| compound | space group | case | method | yellowness (b*) | C* value in CIELAB colour space | solar absorptance α_s (flat surface) [%] | light transmittance τ_v of a layer of thickness 10 nm under daylight illumination [%] | width of the photon-energy interval showing hyperbolic behaviour [eV] | polarization-dependent reflectance difference (633 nm) [points] |
|---|---|---|---|---|---|---|---|---|---|
| La2NiP2 | No. 194 | wavelength: 633, thickness: 10 | DFT (PBEsol) | 5 | 7 | 58 | 38 | 0.00 | 2 |